We ran rev-vdW-DF2 on CNC(CH2)NC* dissociation into CH2CNC* and CN* on Ru(0001) with 7.9 preadsorbed CH per nm² (1.02 nm² cell) (remark: not checked against measurements; the layer rearranges into a lower form than its reference; the layer has a lower arrangement that the search missed) and found that its reaction energy relative to isolated adsorbed species, without coadsorbate interactions is 0.19 eV.